DFT results

Pt₁₀CuNi in Imm2 / DFT-LDA (remark: doubtful: it includes the strain energy of another functional's geometry) / Pt₅Ni–Pt₅Cu mixing energy (P6̄2m endmembers as reference) 0.514 meV atom⁻¹